{"formula": "cubic Laves phase Al2Yb", "case": "Ni dopant on an Al site, substitution level 1/16", "xc": "HSE", "density of states within about 0.4 eV of the Fermi level [states/eV per atom]": 0.439}
{"formula": "Y4PtGa3", "sg": "P1", "case": "neutral Pt interstitial, 32-atom cell", "xc": "HISS", "density of states within about 0.4 eV of the Fermi level [states/eV per atom]": 0.521}
{"formula": "PdTi2Si2", "sg": "#127", "case": "neutral Si-on-Ti antisite, calculated in a cell of 30 atoms", "xc": "HSE", "density of states within about 0.4 eV of the Fermi level [states/eV per atom]": 0.389}
{"formula": "Ni2Pd3Fe3Mn2", "sg": "#99", "xc": "r²SCAN", "remark": "not the ground state", "density of states within about 0.4 eV of the Fermi level [states/eV per atom]": 0.627, "spin polarisation near the Fermi level [%]": -58.24, "largest spin moment on one atom [μB]": 3.977}